Calculated properties

| Crystal | Symmetry | expt. | Method | Result |
|---|---|---|---|---|
| beta-ZnMoO4 | - | ZnMoO4 (P-1): density = 4.34 g/cm³ | r²SCAN+rVV10 | density 5.79 g/cm³; energy above competing phases -60 meV/atom; cohesive energy 5.21 eV/atom |
| orthorhombic BeHCl | I212121 | - | r²SCAN | density 1.66 g/cm³; cohesive energy 3.31 eV/atom |
| tetragonal SrNiN | P4/mmm | - | r²SCAN | density 5.20 g/cm³; cohesive energy 4.38 eV/atom |
| AgAuF4 | I4/mcm | - | r²SCAN | density 7.17 g/cm³; energy above competing phases -87 meV/atom; cohesive energy 2.92 eV/atom |